Experimentally, K2Cr2O7 (triclinic, P-1) has a density of 2.69 g/cm³. With r²SCAN+U, we obtain for potassium dichromate(VI) (K2Cr2O7) (C2/c) a density of 2.75 g cm⁻³ and a signed distance to the hull of all other phases (positive above) of -24 meV per atom. In experiments on KTlF4 (P31), the density is 5.65 g/cm³ (measured density). Calculations on the potassium thallium fluoride KTlF4 (P4/mmm) with r2SCAN yield a density of 5.87 g cm⁻³, a signed distance to the hull of all other phases (positive above) of 38 meV per atom and a cohesive energy per atom of 3.43 eV/atom. In experiments on PbClF (P4/nmm), the density is 7.05 g/cm³ (tetragonal, 298 K). Calculations on matlockite lead fluorochloride with r2SCAN yield a density of 7.09 g cm⁻³, a signed distance to the hull of all other phases (positive above) of -42 meV per atom and a cohesive energy per atom of 3.68 eV/atom. Experimentally, NbO2F (cubic, Pm-3m) has a density of 4 g/cm³ (298 K). With r²SCAN+D4, we obtain for NbO2F (Amm2) a density of 3.88 g cm⁻³. Calculations on CaPd7Sb (P4/mmm) with r2SCAN yield a density of 9.69 g cm⁻³, a signed distance to the hull of all other phases (positive above) of 51 meV per atom, a cohesive energy per atom of 4.11 eV/atom and a total DOS at the Fermi energy of 0.40 per eV per atom. Calculations on the calcium manganese cobalt silicide Ca2MnCoSi2 (P-4m2) (spin-paired calculation) with r2SCAN yield a density of 3.72 g cm⁻³, a cohesive energy per atom of 3.91 eV/atom and a total DOS at the Fermi energy of 0.461 per eV per atom. With r²SCAN+rVV10, we obtain for Tl2AlTeI3 (P21) a density of 5.73 g cm⁻³ and a cohesive energy per atom of 2.83 eV/atom. Calculations on melilite-type ZnSr2Ge2O7 with r2SCAN yield a density of 4.67 g cm⁻³, a signed distance to the hull of all other phases (positive above) of -19 meV per atom and a cohesive energy per atom of 5.12 eV/atom. Experiment gives CuAlO2 (R-3m) a density of 5.104 g/cm³ (rhombohedral, X-ray). With r2SCAN, we obtain for delafossite CuAlO2 (R-3m) a density of 5.15 g cm⁻³, a signed distance to the hull of all other phases (positive above) of -30 meV per atom and a cohesive energy per atom of 5.58 eV/atom. Calculations on the tantalum rhodium telluride TaRhTe4 (Pmn21) with r²SCAN+rVV10 yield a density of 8.27 g cm⁻³, a signed distance to the hull of all other phases (positive above) of -20 meV per atom, a cohesive energy per atom of 4.50 eV/atom and a total DOS at the Fermi energy of 0.13 per eV per atom. With r2SCAN, we obtain for ScIn(AsO4)2 (P21/c) a density of 4.58 g cm⁻³, a signed distance to the hull of all other phases (positive above) of 23 meV per atom and a cohesive energy per atom of 4.92 eV/atom. With r2SCAN, we obtain for Zn25CaOS25 (R3) a density of 4.08 g cm⁻³ and a cohesive energy per atom of 3.26 eV/atom.